Calculated properties

HISS gives an O-vacancy–2F complex near the interface of an orthorhombic Hf₀.₅Zr₀.₅O₂(100) layer on amorphous Al₂O₃ (0.0 Å into the amorphous Al2O3 from interface 1) (remark: one site in one model; includes a wider rearrangement of the stack; involves a charge at which the stack's own anions bond to each other; the same calculation in HSE06 missed its lab check) an ε(+2/0) − E_VBM (orthorhombic Hf₀.₅Zr₀.₅O₂) of 2.10 eV.
r2SCAN gives an O-vacancy–2H complex near the interface of an orthorhombic Hf₀.₅Zr₀.₅O₂(100) layer on amorphous SiO₂ (1.9 Å into the amorphous SiO2 from interface 1) (remark: one site in one model; the passivant doesn't stay bonded at the defect; the defect moves or rebonds away from this site; the same calculation in HSE06 missed its lab check) an ε(+4/+2) − E_VBM (orthorhombic Hf₀.₅Zr₀.₅O₂) of 1.03 eV.